First-principles data

1. NiV₂S₄(010) slab (C2/m, monoclinic), film thickness 7.9 Å: r2SCAN mean distance to the nearest neighbour 2.234 Å, distance between the film's outermost nuclei 7.009 Å, shortest distance between two atoms 2.152 Å
2. RbLiSe(100) slab (P4/nmm, tetragonal), film thickness 20.5 Å: PBEsol mean distance to the nearest neighbour 2.846 Å, distance between the film's outermost nuclei 18.57 Å, shortest distance between two atoms 2.496 Å
3. Ge₂Te₃ (R3̄m, rhombohedral), isolated sheet, thickness 1 layer: r²SCAN+rVV10 mean distance to the nearest neighbour 2.812 Å, height between the outermost atoms 6.827 Å, lattice constant a 3.978 Å
4. Ca₃Pt₂Au(100) slab (Cmmm, orthorhombic), film thickness 9.8 Å: r2SCAN mean distance to the nearest neighbour 2.948 Å, distance between the film's outermost nuclei 7.777 Å, shortest distance between two atoms 2.896 Å
5. In₂AuCoSb₂(112̄0) slab (R3̄m, rhombohedral), film thickness 8.9 Å: r2SCAN mean distance to the nearest neighbour 2.599 Å, distance between the film's outermost nuclei 7.045 Å, shortest distance between two atoms 2.500 Å
6. Pd2GeSi (P21), (100) surface, 4.9 Å film: PBEsol mean distance to the nearest neighbour 2.454 Å, distance between the film's outermost nuclei 3.347 Å, shortest distance between two atoms 2.392 Å
7. BaMnFeAs2 (I-4m2), (100) surface, 3.9 Å film: r2SCAN mean distance to the nearest neighbour 2.576 Å, distance between the film's outermost nuclei 4.782 Å, shortest distance between two atoms 2.334 Å
8. YRh₂Zn₂(100) slab (P4/mbm, tetragonal), film thickness 10.8 Å: r2SCAN mean distance to the nearest neighbour 2.587 Å, distance between the film's outermost nuclei 9.267 Å, shortest distance between two atoms 2.495 Å
9. Ag₂HgGeS₂Se₂(110) slab (Fmm2, orthorhombic), film thickness 5.8 Å: HSE06 mean distance to the nearest neighbour 2.333 Å, distance between the film's outermost nuclei 5.929 Å, shortest distance between two atoms 2.147 Å
10. AgPbI3 (Cmc21), sheet, 2 layers: r²SCAN+D3(BJ) mean distance to the nearest neighbour 2.897 Å, height between the outermost atoms 20.39 Å, mean spacing of the layers 11.46 Å
11. ordered In₀.₅Ga₀.₅As(010) slab (Pmc2₁, orthorhombic), film thickness 21.6 Å: HSE06 mean distance to the nearest neighbour 2.512 Å, distance between the film's outermost nuclei 19.66 Å, shortest distance between two atoms 2.460 Å
12. yttrium fluoroselenide(112̄0) slab (P6₃/mmc, hexagonal), film thickness 5.9 Å: HSE06 mean distance to the nearest neighbour 2.341 Å, distance between the film's outermost nuclei 5.973 Å, shortest distance between two atoms 1.990 Å